Calculated properties

| formula | system | functional | remark | specific resistance added to the clean boundary's [fΩ m²] | specific resistance [fΩ m²] | mean electron reflection probability [%] | Landauer conductance per area [×10¹⁵ S/m²] |
|---|---|---|---|---|---|---|---|
| Ru at the Σ5 (310)[001] symmetric tilt grain boundary in fcc Ir | substituting for Ir, 1.07 solute atoms per nm² | r2SCAN + Landauer transport | this method missed its lab check on pure metals' clean boundaries; may not be converged | 0.013 | 0.802 | 62.1 | 0.7742 |
| bcc W Σ5 (310)[001] symmetrical tilt grain boundary containing Mg | replacing W, 3.15 solute atoms per nm² | PBEsol + Landauer transport | the same calculation in r2SCAN missed its lab check on pure metals' clean boundaries; may not be converged | 0.49 | 1.51 | 59.1 | 0.3900 |
| Al-containing Σ7 (0001) CSL twist boundary in hcp Ru | replacing Ru, 0.75 solute atoms per nm² | r2SCAN + Landauer transport | this method missed its lab check on pure metals' clean boundaries; may not be converged | 0.046 | 0.673 | 53.1 | 0.7896 |
| Mn at the Σ27 (115)[1-10] symmetric tilt grain boundary of fcc Cu | replacing Cu, 1.0 solute atoms per nm² | LDA + Landauer transport | the same calculation in r2SCAN missed its lab check on pure metals' clean boundaries; may depend on the cell's size; what a magnetic solute adds depends strongly on the functional; may not be converged; the boundary changed form in its last relaxation | 0.043 | 0.162 | 15.5 | 0.9575 |